Simulation summary

## (10$\bar{1}$0) surface of α-quartz SiO$_2$ bearing 7.6 vicinal silanols per nm², band of the rock of CH3 bonded to Si (the highest in wavenumber of 3 such; 3 modes per cell) at the reacting site after the step O-H* + SiMe3(NMe2) → O-SiMe3* + HNMe2, 1.3 nm² cell
r2SCAN+rVV10 results
remark: such values missed their lab check in r2SCAN+rVV10; the product may have lower forms
intensity-weighted harmonic frequency ΣI_iω_i/ΣI_i: 865 cm^-1
harmonic wavenumber after deuteration (H → D): 753 cm^-1